Crystal, Case, Functional, Remark, Result
5-atom Rh cluster supported on α-cristobalite SiO2(101) with a single-silanol density of 4.9 nm⁻², most favorable stacked or standing-up configuration, r2SCAN+rVV10, may include a change of the surface itself, "shortest Rh-Rh bond length in the cluster 2.43 Å; shortest bond length to surface O 2.18 Å; net atomic charge summed over the cluster, Bader method 0.06 e; net spin magnetization of the cluster by Hirshfeld partitioning 3.0 μB; cluster–substrate binding energy excluding the relaxation of the detached cluster (positive = bound) 2.15 eV"
a 4-atom Rh cluster on bare NiAl(110), lowest flat-lying form, r2SCAN+rVV10, -, "shortest Rh-Rh bond length in the cluster 2.52 Å; shortest bond length to surface Al 2.41 Å; net atomic charge summed over the cluster, Bader method -3.48 e; net spin magnetization of the cluster by Hirshfeld partitioning 2.4 μB; cluster–substrate binding energy excluding the relaxation of the detached cluster (positive = bound) 11.80 eV"
homoepitaxial Rh cluster of 2 atoms on Rh(111), most favorable stacked or standing-up configuration, PBEsol, -, "shortest Rh-Rh bond length in the cluster 2.21 Å; shortest bond length to surface Rh 2.42 Å; net atomic charge summed over the cluster, Bader method 0.06 e; net spin magnetization of the cluster by Hirshfeld partitioning 1.5 μB; cluster–substrate binding energy excluding the relaxation of the detached cluster (positive = bound) 4.03 eV"
"a 3-atom Rh cluster on TiN(111), with a full layer of NH in the places of the next N", lowest flat-lying form, r2SCAN+rVV10, an idealized termination, "shortest Rh-Rh bond length in the cluster 2.45 Å; shortest bond length to surface N 1.96 Å; net atomic charge summed over the cluster, Bader method 0.40 e; net spin magnetization of the cluster by Hirshfeld partitioning 1.0 μB; cluster–substrate binding energy excluding the relaxation of the detached cluster (positive = bound) 3.48 eV"
"a 2-atom Rh cluster on Si(100)-(2×1), with one F on each dimer atom", "lowest form found, including any reaction with the surface", r2SCAN+rVV10, "an atom lies within the surface; it reacts with the surface, and a lower structure may well be missing", "shortest Rh-Rh bond length in the cluster 3.25 Å; shortest bond length to surface Si 2.25 Å; net atomic charge summed over the cluster, Bader method -1.67 e; net spin magnetization of the cluster by Hirshfeld partitioning 0.0 μB; cluster–substrate binding energy excluding the relaxation of the detached cluster (positive = bound) 9.22 eV"
Rh_4 cluster on the clean AlN(10-10) surface, most stable isomer lying flat on the surface, r2SCAN+rVV10, -, "shortest Rh-Rh bond length in the cluster 2.55 Å; shortest bond length to surface N 2.00 Å; net atomic charge summed over the cluster, Bader method -1.24 e; net spin magnetization of the cluster by Hirshfeld partitioning 2.0 μB; cluster–substrate binding energy excluding the relaxation of the detached cluster (positive = bound) 11.19 eV"
cluster of 3 Rh atoms on a MoSe2 monolayer, most stable isomer lying flat on the surface, r2SCAN+rVV10, -, "shortest Rh-Rh bond length in the cluster 3.00 Å; shortest bond length to surface Se 2.31 Å; net atomic charge summed over the cluster, Bader method 0.07 e; net spin magnetization of the cluster by Hirshfeld partitioning 2.1 μB; cluster–substrate binding energy excluding the relaxation of the detached cluster (positive = bound) 5.93 eV"